Simulation summary

With r²SCAN, we obtain for a pair made of tantalum incorporated on the hafnium sublattice and strontium incorporated on the hafnium sublattice (Ta_Hf–Sr_Hf) in o-HfO2 in Pca21 (remark: the host may rearrange around Sr_Hf–Ta_Hf(+2); the host may rearrange around Sr_Hf(+1)) an association energy (energy cost of separating the pair) for (Sr_Hf–Ta_Hf)[+2] formed from Sr_Hf[+1] + Ta_Hf[+1] of 0.12 eV.